Simulation summary

[r²SCAN] Ta2PtAl3 in P63/mmc, no. 194: formation energy per atom = -0.71 eV per atom
[WC] Sr2Si2S3O3 in Fmmm, no. 69 (remark: doubtful: it includes the strain energy of another functional's geometry): formation energy per atom = -1.75 eV per atom
[optPBE-vdW] Y2CoInGa in Cm, no. 8 (remark: doubtful: it includes the strain energy of another functional's geometry): formation energy per atom = -0.44 eV per atom
[HSE06] Ga2Te5 in I4/m, no. 87: formation energy per atom = -0.31 eV per atom
[HSE06] Zn2SiO4-V (remark: doubtful: it includes the strain energy of another functional's geometry): formation energy per atom = -2.09 eV per atom; vs experimental value: Zn2SiO4 (R-3): formation enthalpy = -1636.7 kJ/mol (298 K)
[GGA-PBEsol] Ag2In in Cmcm, no. 63: formation energy per atom = -0.07 eV per atom
[MACE-MPA-0 (machine-learned potential)] PdNiZnIn in F-43m, no. 216: formation energy per atom = -0.31 eV per atom
[r²SCAN+D3(BJ)] Ti2TeSe6 in C2/m, no. 12, free-standing 2D crystal, number of layers: 1: formation energy per atom = -0.75 eV per atom
[rev-vdW-DF2] Au6AgSn8 in R-3, no. 148 (remark: doubtful: it includes the strain energy of another functional's geometry): formation energy per atom = -0.01 eV per atom
[LDA] ordered PbSnSe0.5Te1.25S0.25 in C2/m, no. 12 (remark: doubtful: it includes the strain energy of another functional's geometry): formation energy per atom = -0.33 eV per atom
[r²SCAN] La2YLuO6 in P21/c: formation energy per atom = -3.78 eV per atom
[HSE06] KMgSbBr4Cl2 in C2, no. 5: formation energy per atom = -1.39 eV per atom
[mBEEF] ScCrAs2 in R-3m, no. 166 (remark: doubtful: it includes the strain energy of another functional's geometry): formation energy per atom = -0.86 eV per atom
[PET-OMat-S+D3(BJ) (machine-learned potential)] AlGa4N3As2 in P1: formation energy per atom = -0.42 eV per atom
[MACE-MPA-0+D3(BJ) (machine-learned potential)] K2PtBr4 in P4/mmm, no. 123: formation energy per atom = -1.35 eV per atom; vs experimental value: formation enthalpy = -915 kJ/mol (298 K)
[LDA] IrAgAuZn6 in Cm (remark: doubtful: it includes the strain energy of another functional's geometry): formation energy per atom = -0.21 eV per atom
[HSE06+D3(BJ)] Ga2S2Te in R-3m, no. 166, free-standing 2D crystal, number of layers: 1 (remark: doubtful: it includes the strain energy of another functional's geometry): formation energy per atom = -0.47 eV per atom
[MACE-MPA-0+D3(BJ) (machine-learned potential)] CsZnAgS2 in Cmme: formation energy per atom = -0.82 eV per atom
[rMS-RPBEl] ordered BiSe1.75S0.25 in Cm, no. 8 (remark: doubtful: it includes the strain energy of another functional's geometry): formation energy per atom = -0.17 eV per atom
[MACE-MPA-0 (machine-learned potential)] V2GaC in R3m, no. 160: formation energy per atom = -0.52 eV per atom
[vdW-DF] LaIrAl2 in R3m, no. 160 (remark: doubtful: it includes the strain energy of another functional's geometry): formation energy per atom = -0.76 eV per atom
[r²SCAN] Ti2VTa3Ge3 in Amm2, no. 38: formation energy per atom = -0.46 eV per atom
[PET-MAD-S 1.6 (machine-learned potential)] RhAl2Cu2 in P4/m, no. 83 (remark: doubtful: it relaxed to a cell whose proportions differ from the given one's by over 8%): formation energy per atom = -0.48 eV per atom
[SevenNet-0+D3(BJ) (machine-learned potential)] TlAu3O6 in C2/m, no. 12: formation energy per atom = -0.28 eV per atom
[r²SCAN] HfSn2GeO8 in Immm, no. 71: formation energy per atom = -2.33 eV per atom
[r²SCAN] BaNb2O6 in C2/m, no. 12: formation energy per atom = -3.09 eV per atom
[PET-OMAD-S+D3(BJ) (machine-learned potential)] InAl3Ga2Se5S in Cm, no. 8: formation energy per atom = -0.59 eV per atom
[r²SCAN+SOC] ordered Sc5Ag4Sn0.5Si0.5 in I4/mmm, no. 139 (remark: doubtful: it includes the strain energy of another functional's geometry): formation energy per atom = -0.34 eV per atom
[r²SCAN] Tl4ZrTe4 in C2/m, no. 12: formation energy per atom = -0.60 eV per atom
[r²SCAN] β-U2N3 (remark: doubtful: it includes the strain energy of another functional's geometry): formation energy per atom = -1.71 eV per atom; vs experimental value: U2N3 (Ia-3): formation enthalpy = -169.4 kcal/mol (298 K, dissociation pressure)
[OFR2] BeZn2Hg2Te5 in P1, no. 1 (remark: doubtful: it includes the strain energy of another functional's geometry): formation energy per atom = -0.33 eV per atom
[optB88-vdW] Mn2ZrWO8 in Cmmm, no. 65 (remark: not the ground state; doubtful: it includes the strain energy of another functional's geometry): formation energy per atom = -2.50 eV per atom